At the TASK level, an O vacancy near the interface of amorphous Al2O3 on amorphous In3GaZn2O8 (0.6 Å into the amorphous In3GaZn2O8 from interface 2, at a site bonded to 1 Al + 1 Ga + 1 In) (remark: one site in one model; the glass itself may hold the carrier; not converged with the cell's size; a lower structure may be missing; the same calculation in HSE06 missed its lab check) shows a transition level above valence band of amorphous In3GaZn2O8 (+2/0) of 1.78 eV.

At the DFT-HSE06 level, O-deficient site (V_O) with added S close to the a-HfO2/a-In3GaZn2O8 interface (z = 0.1 Å into amorphous HfO2, with z = 0 at interface 1) (remark: one site in one model; a metastable level; the glass itself may hold the carrier; includes a wider rearrangement of the stack; this method missed its lab check) shows a transition level above valence band of amorphous In3GaZn2O8 (+4/+3) of 1.80 eV.